Compound	Case	Functional	Remark	Result
β-Si3N4(0001) with 6.0 OH and 6.0 NH per nm²	reaction O-H* + HfCp(OMe)3 → O-Hf(C5H5)(OMe)2* + MeOH (HfCp(OMe)3 = (cyclopentadienyl)trimethoxohafnium), 1.50 nm² cell	r2SCAN+rVV10	the slab has a lower form	Bader charge of the reacting H atom at the transition state 0.63 e; Bader charge of the reacting Hf atom at the transition state 2.55 e
amorphous SiO2 with 4.1×10¹⁴ OH/cm²	reaction O-H* + Ru(acac)3 → O-Ru(acac)2* + Hacac (Ru(acac)3 = tris(acetylacetonato)ruthenium) at a full inhibitor layer of (dimethylamino)trimethylsilane (bound by SiMe3(NMe2) + H* → SiC3H9* + C2H7N; 2.8 per nm²), less one molecule per cell,, A = 1.45 nm² per cell	r2SCAN+rVV10	one patch of a glass that a learned potential made; the slab has a lower form	Bader charge of the reacting H atom at the transition state 0.65 e; Bader charge of the reacting Ru atom at the transition state 1.69 e
amorphous HfO2 with 6.7×10¹⁴ OH/cm²	reaction O-H* + Hf(OtBu)4 → O-Hf(OtBu)3* + tBuOH (Hf(OtBu)4 = tetrakis(tert-butoxo)hafnium) at a full inhibitor layer of butanethiol (bound by BuSH + OH* → C4H9S* + H2O; 3.3 per nm²), less one molecule per cell,, A = 1.19 nm² per cell	r2SCAN+rVV10	an unconfirmed saddle; one patch of a glass that a learned potential made	Bader charge of the reacting H atom at the transition state 0.62 e; Bader charge of the reacting Hf atom at the transition state 2.68 e